rev-vdW-DF2 predicts that the transition state for diffusion of N into the stepped Mo(321) surface (the most weakly bound atom of an adsorbed layer of 5.4 N atoms/nm² (3 per cell), with the others left on the surface, between its most stable site on the surface and that up to 2.15 Å deep) (remark: a whole plane shifted sideways, so it may depend on the slab's size; the highest saddle may be that of a move along the surface; the saddle leads to a state with another adatom moved) has a N height above the topmost atoms of the clean surface of -0.37 angstrom, a N–Mo nearest-neighbour distance of 1.92 angstrom, a distance from N to its nearest N neighbor in the adlayer of 3.32 angstrom and a net Bader charge of N of -1.23 e.
rev-vdW-DF2 predicts that N_Sc in ScSi(010) (Sc-terminated, top-plane site) (axes c < a < b, N relaxes off the site) (remark: metastable, as the impurity lies lower away from the site) has a N height above the topmost atoms of the clean surface of -0.26 angstrom, an off-site displacement of N of 1.87 angstrom, a N–Si nearest-neighbour distance of 1.82 angstrom, a N–Sc nearest-neighbour distance of 2.05 angstrom, a net Bader charge of N of -2.01 e and a largest host-lattice atomic displacement u_max of 0.23 angstrom.